First-principles data

We ran PBE on ferroelectric LiNbO3(11-20) (R3c) (10.4 Å thick layer) and found that its CBM depth below vacuum is 3.50 eV. When LiNbO3 (R3c) is measured, the electron affinity is 1.5 eV.

We ran LDA on a sheet of Ga3P3H2 (R3m) (1L) (remark: doubtful) and found that its CBM depth below vacuum is 2.29 eV.

When PbMgSe2(11-20) (R-3m) (8.1 Å thick layer) is calculated with PBEsol, the CBM depth below vacuum is 3.48 eV.

When a sheet of LiOH is calculated with SCAN, the CBM depth below vacuum is 0.76 eV.